saddle-point geometry for H migrating into the stepped Rh(211) surface, between the most favorable site in the first 2.15 Å below the surface and the most favorable one 2.15–4.3 Å down, 1.4 H atoms/nm² by rev-vdW-DF2 → height of H above the clean surface's top atoms -4.74 Å, distance from H to the nearest Rh 1.67 Å, Bader charge of H -0.11 e